Calculated properties

formula; space group; case; functional; valence band maximum below the vacuum level [eV]
Pa₂GeO₆; No. 2; (001) surface plane; r²SCAN+rVV10; 6.18